First-principles data

bare Ru(0001), surface Ru atom (bonded to 9 Ru, and to C of the adsorbate; level with the adsorbate-free surface's top heavy atom) beside the adsorbed product of the step Ru(EtCp)2 → Ru(EtCp)* + EtCp*, coverage 0.99 per nm² | r2SCAN on r2SCAN+rVV10 geometries (remark: the product may have lower forms) | Bader charge of Ru (ground state) 0.10 e | Bader charge of Ru (with the core hole, counting its charge) -0.21 e